Calculated properties

| Formula | Space group | Method | Result |
|---|---|---|---|
| rhombohedral Bi3InS6 | R3m, rhombohedral | DFT (r2SCAN) | shear modulus 10 GPa; Young's modulus 27 GPa |
| monoclinic O24Pb8Ti3Zr5 | Pm, monoclinic | DFT (r2SCAN) | energy of formation -2.63 eV per atom |